r²SCAN on HSE06 geometries gives Al on Si's site next to Al on Si's site in 4H-SiC (P63mc) (4H polytype, charge 0, spin 1, on the quasi-cubic site of Si and the quasi-cubic site of Si, about Cs symmetry, nucleus: C with 3 Si at 1.86 Å and 1 Al at 1.97 Å, 3.26 Å from the atom with the most spin, mean of 2 alike) (remark: the ground state is unsure; probably depends on the cell's size) a net spin on the atom (in its Voronoi cell) of 0.074 electrons.
r²SCAN on HSE06 geometries predicts that vanadium (V, which isn't a vacancy) on Zr's site in monoclinic ZrO2 (P21/c) (charge 0, spin 1/2, about C1 symmetry, nucleus: Zr with 7 O at 2.07 to 2.28 Å, 3.31 Å from the atom with the most spin) has a net spin on the atom (in its Voronoi cell) of 0.005 electrons.
PBEsol on HSE06 geometries predicts that N on O's site next to Sn on Hf's site in monoclinic HfO2 (P21/c) (charge +2, spin 1/2, on the O site with 3 Hf at a mean 2.08 Å, about C1 symmetry, nucleus: Hf with 7 O at 2.05 to 2.26 Å, 3.06 Å from the atom with the most spin) has a net spin on the atom (in its Voronoi cell) of 0.007 electrons.
DD-PBE0 on HSE06 geometries gives the (Sc_Al–V_N) defect complex in 2H-AlN (charge +2, spin 1/2, about Cs symmetry, nucleus: Sc with 3 N at 2.01 to 2.06 Å, part of the defect and with the most spin) a net spin on the atom (in its Voronoi cell) of 0.242 electrons.
DD-PBE0 on HSE06 geometries gives the (F_O–Hf_Y) defect complex in cubic Y2O3 (Ia-3, #206) (charge -2, spin 1, on the Y site with 6 O at a mean 2.28 Å, about C1 symmetry, nucleus: Y with 5 O at 2.26 to 2.34 Å and 1 F at 2.32 Å, 3.69 Å from the atom with the most spin) a net spin on the atom (in its Voronoi cell) of 0.047 electrons.
DD-PBE0 on HSE06 geometries gives N on O's site next to Y on Zr's site in HfZrO4 (Pc) (polar orthorhombic phase, Hf and Zr in alternate (001) planes, charge +3, spin 1/2, on the O site with 1 Hf and 2 Zr at a mean 2.11 Å, about C1 symmetry, nucleus: Hf with 6 O at 1.98 to 2.24 Å and 1 N at 2.25 Å, 2.25 Å from the atom with the most spin) a net spin on the atom (in its Voronoi cell) of 0.016 electrons.
PBEsol on HSE06 geometries gives the (Au_Si–Ga_Si) defect complex in diamond cubic Si (charge 0, spin 1, about C3v symmetry, nucleus: Ga with 3 Si at 2.39 Å and 1 Au at 2.66 Å, part of the defect, 2.66 Å from the atom with the most spin) (remark: the ground state is unsure) a net spin on the atom (in its Voronoi cell) of 0.032 electrons.
DD-PBE0 on HSE06 geometries gives the (La_Al–Cu_i) defect complex in α-Al2O3 (R-3c, #167) (charge +3, spin 1, about C1 symmetry, nucleus: Cu with 6 O at 1.87 to 1.93 Å and 1 Al at 2.27 Å, part of the defect and with the most spin) a net spin on the atom (in its Voronoi cell) of 1.045 electrons.
DD-PBE0 on HSE06 geometries predicts that the (N_O–Y_La) defect complex in hexagonal La2O3 (P-3m1, #164) (charge 0, spin 1/2, on the O site with 6 La at a mean 2.73 Å, about Cs symmetry, nucleus: La with 6 O at 2.35 to 2.73 Å and 1 N at 2.87 Å, 2.87 Å from the atom with the most spin) has a net spin on the atom (in its Voronoi cell) of -0.001 electrons.
PBEsol on HSE06 geometries predicts that Pt_i in wurtzite GaN (charge +1, spin 1/2, about C1 symmetry, nucleus: Pt with 3 N at 1.95 to 2.45 Å and 5 Ga at 2.23 to 2.67 Å, part of the defect and with the most spin) has a net spin on the atom (in its Voronoi cell) of 0.297 electrons.